van der Waals heterostructure of monolayer ZrS₂ on polar monolayer Al₂Se₃ (α-In₂Se₃ structure), 1×1 stacked on 1×1, lattice mismatch accommodated by straining the polar layer, when its dipole moment, initially directed away from ZrS₂, is reversed by optB86b-vdW (remark: not checked against measurements; rough, as the gap is nearly or fully closed) → change in the vacuum-to-vacuum electrostatic potential difference, Δ(φ_above − φ_below) 2.758 V, change in the valence band discontinuity ΔEv (ZrS₂ minus polar layer) -0.960 eV, Δ[E_CBM(ZrS₂) − E_CBM(polar layer)] -1.022 eV, average ESP shift at ZrS₂ sites relative to polar-layer sites 0.989 V